Simulation summary

Task: estimate the r2SCAN ΔSCF result for a nitrogen substitutional on oxygen complexed with a strontium substitutional on lanthanum (NO–SrLa) in rhombohedral lanthanum aluminate (No. 167) (charge +2, atom: N with 2 O at 1.46 to 1.52 Å, 1 Al at 1.83 Å, 1 La at 2.40 Å and 1 Sr at 2.64 Å, part of the defect) (remark: such values missed their lab check).
Answer: N 1s binding energy minus that of nitrogen substituting for oxygen in charge state -1 6.61 eV, N 1s initial-state CLS vs. N_O (q = -1) 5.90 eV and final-state contribution to the N 1s core-level shift relative to N on the O site in charge state -1 0.71 eV

Task: estimate the DD-RSH-CAM result for a tantalum substitutional on zinc (TaZn) in zinc-blende ZnS (No. 216).
Answer: PL band width W(300 K) for electron capture by the +2 state 0.35 eV

Q: What does r2SCAN+rVV10 give for polar Pca2₁ ZrO2 with cation-site fractions of 9.38% Ga and 9.38% V (zero stress, one Zr26Ga3V3O64 special quasirandom structure (SQS)) (remark: not checked against measurements; the polar phase is strongly distorted)?
A: The mean high-frequency relative permittivity is 5.24.

Q: What does PBEsol on HSE06 geometries give for a silver substitutional on silicon (AgSi) in zinc-blende silicon carbide (3C polytype, charge -2, spin 1/2, about C3v symmetry, nucleus: Si with 4 C at 1.87 to 1.89 Å, 4.6 Å from the atom with the most spin, mean of 3 alike) (remark: a mean over unlike nuclei or directions)?
A: The Voronoi atomic spin population ρ is 0.003 electrons.

Task: estimate the ωB97X-D3(BJ) result for the gas-phase oxidative addition Ru(dmbd)(CO)2 + GeH4 → RuH(GeH3)(dmbd)(CO)2 (dmbd: 2,3-dimethylbutadiene).
Answer: Hirshfeld partial charge on the Ru atom of the first reactant 0.30 e, length of the germanium–hydrogen bond that reacts in the second reactant 1.53 Å, Mayer bond index for the Ge-H bond that reacts in the second reactant 0.96 and germanium partial charge in reactant 2 (Hirshfeld scheme) 0.24 e

Task: estimate the DD-PBE0 on r2SCAN geometries result for an extra Ni atom in amorphous HfAl2O5 (charge -1, Fermi level at mid-gap, mean over cells' lowest sites) (remark: not checked against measurements; a learned potential made the glass; the glass settled further in some cells).
Answer: solution energy relative to an isolated Ni atom 0.08 eV

Q: What does binary-encounter-Bethe (BEB) theory on Hartree-Fock orbitals with an ωB97M-V threshold give for gaseous TaCl3(OiPr)2 (name: trichlorodiisopropoxotantalum) (remark: not checked against measurements)?
A: The total electron-impact ionization cross section at 12 eV is 0.224 Å², the total electron-impact ionization cross section at 15 eV is 2.43 Å², the total electron-impact ionization cross section at 20 eV is 9.03 Å², the total electron-impact ionization cross section at 30 eV is 19.0 Å², the total electron-impact ionization cross section at 50 eV is 27.9 Å² and the total electron-impact ionization cross section at 70 eV is 30.1 Å².

Task: estimate the RPBE//r2SCAN+rVV10 result for the reaction Zr* + DME(g) → Zr(DME)* (DME = 1,2-dimethoxyethane) at a top Zr atom (originally bonded to 6 F; already out on the surface, 6.4 Å from its lattice site) on fluorinated monoclinic ZrO2(-111), with 18.0 F per nm² (in a rebuilt form of the surface, 1.33 nm² cell) (remark: not checked against measurements; includes a rearrangement of the surface; the surface has many rebuilt forms, and lower ones may exist; the surface is metastable, as it has a lower form).
Answer: reaction energy of ligand uptake 0.19 eV

Task: estimate the ωB97M-V/SMD//B3LYP-D4 result for the reaction of H3O⁺(aq) with the SiO2 model cluster Si(OH)2F-OSi(OH)3 that hydrolyzes the Si–O bond (no extra explicit waters, [etchant] = 1 mol/L, by an associative mechanism) (remark: this method missed its lab check; with so few waters the separated reactants lie too high, so the etchant seems too reactive).
Answer: relative Gibbs energy of the pre-reactive complex (25 °C, separated reactants as zero) -6.4 kJ/mol, relative Gibbs energy of TS1 (Si-O bond forming and H transfer, 25 °C, separated reactants taken as zero) 85.7 kJ/mol, G_rel of the intermediate (adduct, 25 °C, separated reactants as reference) 56.1 kJ/mol, Gibbs energy of the Si–O cleavage/H-transfer transition state TS2 at 25 °C relative to the reactants at infinite separation 73.3 kJ/mol and ΔG of the product complex vs. separated reactants (25 °C) 42.7 kJ/mol

Q: What does HSE06 on r2SCAN geometries give for an O atom (bonded to 4 In; 3.23 Å from the defect) at an O vacancy holding one H (charge +1; as H on metal; the missing O was bonded to 1 In, 2 Ga and 1 Zn; nearest metals Ga at 1.8 Å, Zn at 1.8 Å, In at 2.2 Å, Ga at 2.9 Å and In at 3.7 Å) in amorphous mixed oxide of indium, gallium and zinc in the atomic proportions 2:1:1 (remark: such values missed their lab check; a learned potential made the glass)?
A: The ¹⁷O C_Q is 2.23 MHz.

Task: estimate the r2SCAN on r2SCAN+rVV10 geometries result for a Si atom (bonded to 3 Cl and Si) of intact adsorbed Si2Cl6 on (100)-oriented Si0.5Ge0.5 with a bare surface (tilted dimers, p(2×2) superstructure) (adsorption density 0.82 nm⁻²) (remark: one random arrangement of the alloy; at best metastable, as a reacted form is lower).
Answer: net Bader charge of the silicon atom in the ground state 1.66 e, q_Bader(Si) with the core hole (hole charge included) 1.25 e and Bader electrons gained by the adsorbate upon core-hole creation (overestimates the charge transfer) 0.41

Task: estimate the r2SCAN result for diffusion of titanium along the Σ3 (111)[1-10] symmetrical tilt grain boundary in face-centered cubic aluminum (remark: this method missed its lab check).
Answer: E(substitutional Ti) − E(most stable Ti state there) 0.00 eV and relative energy of the substitutional Ti–vacancy pair on Al sites, referenced to the most stable Ti state there 0.55 eV